Within DFT-r2SCAN, the Sc3Si5/AlGaN2(000-1) interface is found to have an interfacial energy per unit area (γ_int) of 0.40 J/m^2.

Within DFT-r2SCAN, the CoSi/InAs(001) interface is found to have an interfacial energy per unit area (γ_int) of 1.60 J/m^2.

Within r2SCAN+rVV10 with HSE06 band edges, P63/mmc Co(0001) on R-3m RbNdSe2(0001) (remark: this method failed a lab check: a barrier's change between two metals on one substrate; 4f levels left out) is found to have an E_c − E_F at the interface of 2.45 eV and an E_F − E_v at the interface of 0.06 eV.

Within r2SCAN+rVV10 with HSE06 band edges, the Os(10-10)–WSSe monolayer (Se side down) interface (remark: this method failed a lab check: a barrier's change between two contacts, against spectra) is found to have an E_c − E_F at the interface of 1.023 eV and an E_F − E_v at the interface of 0.907 eV.